Computed values

Formula; Case; Method; Remark; Quadrupole coupling C_Q of ⁷¹Ga [MHz]; Field-gradient asymmetry η
a-InGaZnO₄ obtained at a quenching rate of 3 K ps⁻¹; "Ga atom (bonded to 4 O; 2.00 Å from the defect) at an O vacancy (charge +2; the missing O was bonded to 2 Ga and 1 Zn; nearest metals Ga at 1.9 Å, Zn at 1.9 Å, Ga at 2.0 Å, Zn at 3.2 Å and Zn at 3.3 Å)"; r²SCAN; "such values missed their lab check; a learned potential made the glass; the sign means little, as η is near 1"; -29.4; 0.97